Computed values

As1 Ga3 Sb2(100) surface in I-4m2, tetragonal, 4.2 Å thick film | HSE06 | electron affinity (EA): 3.7 eV
MgZnO2 in R-3m, (10-10) surface, 4.3 Å film | PBEsol | electron affinity (EA): 3.2 eV
MgSnO2 in P21/m, (010) surface, 7.0 Å film | r2SCAN | electron affinity (EA): 2.7 eV
hafnium zirconate(001) surface in P2<sub>1</sub>, monoclinic, 10.5 Å thick film | HSE06 | electron affinity (EA): 1.4 eV
SnBiSbTe4 in R3m, sheet, 2 layers | optB88-vdW (remark: doubtful) | electron affinity (EA): 4.5 eV
ZrSn2S6 in C2/m, sheet, 2 layers | r2SCAN+D3(BJ) | electron affinity (EA): 5.7 eV
alpha-GeTe in R3m, (11-20) surface, 6.3 Å film | r2SCAN | electron affinity (EA): 4.3 eV [experiment: GeTe (R3m): electron affinity 4.2 eV (2e+20 carriers per cm³, from Al-Al2O3-GeTe junction, tunnelling)]
MgZnTe2 in R3m, (11-20) surface, 11.0 Å film | HSE06@PBE | electron affinity (EA): 3.2 eV
antimony(III) sulfide in R-3m, rhombohedral, 2D sheet, 2-layer-thick film | optB88-vdW | electron affinity (EA): 5.3 eV
Cd1 Hg1 Te2(11-20) surface in R3m, rhombohedral, 4.7 Å thick film | HSE06 | electron affinity (EA): 3.5 eV
F2 H2 K2 Mg1(001) surface in I4/mmm, tetragonal, 19.9 Å thick film | PBEsol | electron affinity (EA): 0.7 eV
SnSi in Pmma, (100) surface, 10.5 Å film, hydrogen-capped | HSE06 | electron affinity (EA): 3.4 eV
InAl2P3 in Imm2, (100) surface, 7.9 Å film | r2SCAN | electron affinity (EA): 4.1 eV
Al2 As3 B1(11-20) surface in P3m1, trigonal, 5.8 Å thick film | PW91 | electron affinity (EA): 4.3 eV
Mg1 Se2 Zn1(10-10) surface in R-3m, rhombohedral, 7.7 Å thick film | PBEsol+D3(BJ) | electron affinity (EA): 4.6 eV
hafnium dioxide, (001) surface slab, ca. 10 Å thick, outermost oxygen exchanged for selenium | PBEsol | electron affinity (EA): 4.1 eV